First-principles data

N vacancy close to the GaN(1-100)/SiO2 interface, depth 3.3 Å in GaN from interface 1, 4 Ga nearest neighbours / DFT (r2SCAN) (remark: one site in one model; the same calculation in HSE06 missed its lab check) / effective correlation energy U (negative for negative-U behavior), charge state +2: -0.02 eV / effective correlation energy U (negative for negative-U behavior), charge state +1: 2.38 eV / effective correlation energy U (negative for negative-U behavior), charge state 0: 0.13 eV
vacancy on the Ga site near the interface of SiO2 on both polar surfaces of Al0.25Ga0.75N, 0.8 Å into the Al0.25Ga0.75N from interface 1, the metal face, (0001), of Al0.25Ga0.75N against SiO2, at a site bonded to 3 N + 1 O / hybrid DFT (HSE06) (remark: one site in one model; includes a wider rearrangement of the stack; not converged with the cell's size; this method missed its lab check) / effective correlation energy U (negative for negative-U behavior), charge state 0: -0.12 eV / effective correlation energy U (negative for negative-U behavior), charge state -1: 0.05 eV / effective correlation energy U (negative for negative-U behavior), charge state -2: 0.54 eV
interstitial C near SiO2 on the (0001)/(000-1) faces of 4H-SiC, model 3, d = 5.4 Å into 4H-SiC, interface 2, 4H-SiC (000-1) (C face)/SiO2, q = +2: bonded to 1 C + 2 Si, q = -2: bonded to 4 Si / hybrid DFT (HSE06) (remark: one site in one model; this method missed its lab check) / effective correlation energy U (negative for negative-U behavior), charge state +1: 0.75 eV / effective correlation energy U (negative for negative-U behavior), charge state 0: 1.14 eV